Computed values

- hexagonal Ni3Sn: r²SCAN, harmonic root-mean-square displacement of Sn along one axis at 298 K by r2SCAN 0.0662 Å
- 4H-SnS2, element: Sn: r²SCAN+rVV10, harmonic root-mean-square displacement of Sn along one axis at 298 K by r2SCAN 0.102 Å